{"formula": "adsorbed Ir monomer at a type-B step (triangular microfacet) on Pt(111)", "xc": "PBEsol", "remark": "functionals disagree on its spin", "distance to the nearest Pt atom (at the step's foot) [Å]": 2.52, "Bader charge (at the step's foot) [e]": 0.10, "magnitude of its Hirshfeld spin moment (at the step's foot) [μB]": 0.00}